DFT results

crystal & case & functional & remark & O–Si bond length [angstrom] & length of the O-Si bond to the adsorbed species [angstrom] \\
\hline
α-cristobalite SiO2(101) with 4.9 single silanols per nm² & surface O atom (bonded to Si, and to Si of the adsorbate; 0.3 Å below the adsorbate-free surface's top heavy atom) beside the adsorbed product of the step O-Si(nPr)(OMe)2* + H → O-Si(OMe)2* + C3H8 (earlier: Si(nPr)(OMe)3 binds at O-H and loses OMe as MeOH), coverage 0.61 per nm² & r²SCAN+rVV10 & the product may have lower forms & 1.62 & 1.62 \\